r²SCAN with HSE06 band edges predicts that silicon substituting for hafnium in monoclinic HfO2 in P21/c has a lowest stable charge of -2 e.
B2GP-PLYP-D3(BJ)//ωB97X-D3(BJ) predicts that Cl⁻ formation from gaseous CoCl2 by electron-induced ion-pair dissociation, leaving CoCl⁺ (remark: not checked against measurements) has a thermochemical threshold energy at 0 K of 9.34 eV.
rev-vdW-DF2 gives SiFI3 adsorbed on the Si-terminated TaSi2(10-12) surface (remark: this method missed its lab check on binding energies) a harmonic free energy of adsorption at 10 Pa (200 °C) of 0.70 eV, a harmonic free energy of adsorption at 10 Pa (300 °C) of 0.97 eV and a harmonic free energy of adsorption at 10 Pa (400 °C) of 1.23 eV.
r²SCAN+rVV10//rev-vdW-DF2 predicts that CCH2CH2CCCHCHC* → CCHCH2CCCHCHC* + H* on Ru(0001) (remark: not checked against measurements) has a reaction energy (each species adsorbed separately) of -0.20 eV.